Calculated properties

When La2Ag [No. 123] is calculated with HSE06, the minimum optical phonon frequency ω_min at the Γ point (imaginary modes negative) is 44.94 cm^-1.